We ran HSE on a (100) film of BaAg2Ge2 (about 9 Å thick) and found that its work function is 3.65 eV.
When the (100) surface of TiRuAgAl in I-4m2 (5.6 Å film) is calculated with HSE, the density of states within about 0.2 eV of the Fermi level is 0.421 states/eV per atom.
We ran r²SCAN+rVV10 on the Ge_In defect in Ba2In2O5 in P4/mmm (25% Ge) and found that its theoretical gap between filled and empty levels is 0.000 eV.
We ran HSE on the CaPt2Ga2 (1 0 0) surface in I4/mmm (4.1 Å film) (remark: doubtful) and found that its density of states within about 0.2 eV of the Fermi level is 0.469 states/eV per atom.